{"formula": "NiSi2", "case": "film, in (111) orientation,, thickness: approx. 9 Å", "xc": "DFT (PBE)", "N(E) within ~0.2 eV of EF [states/eV per atom]": 0.323}
{"formula": "IrPtGeSi (010)", "sg": "P21/m, monoclinic", "case": "slab thickness = 5.4 Å", "xc": "DFT (PBEsol)", "N(E) within ~0.2 eV of EF [states/eV per atom]": 0.486}
{"formula": "LaY", "sg": "P-6m2", "case": "(11-20) surface, 7.1 Å film", "xc": "DFT-LDA", "N(E) within ~0.2 eV of EF [states/eV per atom]": 1.559}
{"formula": "HfVS4", "sg": "C2/m, monoclinic", "xc": "PBE+D3(BJ)", "N(E) within ~0.2 eV of EF [states/eV per atom]": 0.473, "degree of spin polarisation around EF [%]": 83.76, "maximum site-projected spin moment [μB]": 0.929}
{"formula": "TiTaAl4", "sg": "Amm2, orthorhombic", "xc": "optB88-vdW", "N(E) within ~0.2 eV of EF [states/eV per atom]": 0.419}
{"formula": "TiTaAlC (11-20)", "sg": "P63mc, hexagonal", "case": "slab thickness = 7.7 Å", "xc": "DFT (PBE)", "N(E) within ~0.2 eV of EF [states/eV per atom]": 0.624}
{"formula": "NbCo3 (0001)", "sg": "P63/mmc, hexagonal", "case": "slab thickness = 6.2 Å", "xc": "DFT (PBEsol)", "N(E) within ~0.2 eV of EF [states/eV per atom]": 1.895}
{"formula": "Hf4PdCd (100)", "sg": "C2/m, monoclinic", "case": "slab thickness = 5.9 Å", "xc": "r2SCAN meta-GGA", "N(E) within ~0.2 eV of EF [states/eV per atom]": 1.927}
{"formula": "NbW2Mo2 (010)", "sg": "Cm, monoclinic", "case": "slab thickness = 6.8 Å", "xc": "r2SCAN meta-GGA", "N(E) within ~0.2 eV of EF [states/eV per atom]": 0.937}
{"formula": "hcp Ge", "sg": "P63/mmc", "xc": "r2SCAN meta-GGA", "N(E) within ~0.2 eV of EF [states/eV per atom]": 0.406, "Fermi velocity averaged over the Fermi surface [10⁵ m/s]": 15.25}
{"formula": "PtAgCuZn", "case": "film, in (110) orientation,, around 9 Å in thickness, indices relative to the ordered structure's axes, outermost Ag exchanged for Cd", "xc": "DFT (PBEsol)", "remark": "doubtful", "N(E) within ~0.2 eV of EF [states/eV per atom]": 0.408}
{"formula": "CoB", "sg": "Pnma, orthorhombic", "xc": "DFT-LDA", "remark": "doubtful", "N(E) within ~0.2 eV of EF [states/eV per atom]": 0.166}
{"formula": "AuCu3", "case": "film, in (111) orientation,, approx. thickness 11 Å, Ag instead of the outermost Cu", "xc": "DFT (PBEsol)", "remark": "doubtful", "N(E) within ~0.2 eV of EF [states/eV per atom]": 0.365}
{"formula": "Au3Cu (111)", "sg": "Pm-3m, cubic", "case": "slab thickness = 9.2 Å", "xc": "SCAN", "N(E) within ~0.2 eV of EF [states/eV per atom]": 0.229}
{"formula": "MoGeSi", "sg": "I4mm, tetragonal", "xc": "revPBE", "N(E) within ~0.2 eV of EF [states/eV per atom]": 0.145}
{"formula": "Ni3Cu2", "sg": "I4/mmm, tetragonal", "xc": "DFT (PBEsol)", "N(E) within ~0.2 eV of EF [states/eV per atom]": 1.261, "degree of spin polarisation around EF [%]": -54.72, "maximum site-projected spin moment [μB]": 0.534}
{"formula": "NiRu (110)", "sg": "P4/mmm, tetragonal", "case": "slab thickness = 10.9 Å", "xc": "DFT (PBE)", "N(E) within ~0.2 eV of EF [states/eV per atom]": 1.487}
{"formula": "SrInAl2Sb (11-20)", "sg": "P3m1, trigonal", "case": "slab thickness = 9.0 Å", "xc": "DFT-LDA", "remark": "doubtful", "N(E) within ~0.2 eV of EF [states/eV per atom]": 0.320}
{"formula": "PdNi3 (110)", "sg": "Pmmm, orthorhombic", "case": "slab thickness = 6.2 Å", "xc": "DFT-LDA", "N(E) within ~0.2 eV of EF [states/eV per atom]": 1.911, "degree of spin polarisation around EF [%]": -80.32, "maximum site-projected spin moment [μB]": 0.770}
{"formula": "In2GaTe4", "sg": "P3m1", "xc": "r2SCAN meta-GGA", "N(E) within ~0.2 eV of EF [states/eV per atom]": 0.468}
{"formula": "δ-TiH2 (111)", "case": "slab thickness = 12.8 Å", "xc": "DFT (PBEsol)", "N(E) within ~0.2 eV of EF [states/eV per atom]": 0.720}
{"formula": "NbSSe", "sg": "R3m, rhombohedral", "case": "nanosheet, number of layers: 3", "xc": "DFT (PBE)", "N(E) within ~0.2 eV of EF [states/eV per atom]": 0.881}
{"formula": "Hf3ZrCN", "sg": "Amm2", "case": "(010) surface, 7.5 Å film", "xc": "DFT (PBEsol)", "N(E) within ~0.2 eV of EF [states/eV per atom]": 0.821}
{"formula": "Ta3Cu", "sg": "Pm-3m", "case": "(111) surface, 4.6 Å film", "xc": "PW91", "N(E) within ~0.2 eV of EF [states/eV per atom]": 1.327}
{"formula": "CuGaSTe", "sg": "Pm, monoclinic", "case": "nanosheet, number of layers: 2", "xc": "r2SCAN+D3(BJ)", "N(E) within ~0.2 eV of EF [states/eV per atom]": 0.446}
{"formula": "TaN", "sg": "P63/mmc", "case": "(10-10) surface, 5.0 Å film", "xc": "DFT (PBEsol)", "N(E) within ~0.2 eV of EF [states/eV per atom]": 0.530}
{"formula": "Cu", "sg": "Fm-3m", "case": "(110) surface, 10.1 Å film", "xc": "PW91", "N(E) within ~0.2 eV of EF [states/eV per atom]": 0.309}
{"formula": "TaW", "case": "film, in (100) orientation,, approx. thickness 10 Å, Mo instead of the outermost Ta", "xc": "r2SCAN meta-GGA", "remark": "doubtful", "N(E) within ~0.2 eV of EF [states/eV per atom]": 1.446}
{"formula": "SnSTe", "sg": "F-43m", "case": "(001) surface, 16.9 Å film", "xc": "DFT (PBEsol)", "N(E) within ~0.2 eV of EF [states/eV per atom]": 0.279}
{"formula": "HfTiN", "sg": "Cmmm", "xc": "r2SCAN+SOC", "N(E) within ~0.2 eV of EF [states/eV per atom]": 0.413}
{"formula": "2H-Ag (0001)", "case": "slab thickness = 9.5 Å", "xc": "DFT (PBE)", "N(E) within ~0.2 eV of EF [states/eV per atom]": 0.304}
{"formula": "rock-salt HfN", "xc": "DFT (PBEsol)", "N(E) within ~0.2 eV of EF [states/eV per atom]": 0.311, "Fermi velocity averaged over the Fermi surface [10⁵ m/s]": 10.77}